First-principles data

iron monosilicide (space group P6/mmm, hexagonal) | revPBE (remark: doubtful: it includes the strain energy of another functional's geometry) | energy relative to the P213 structure: 188.3 meV/atom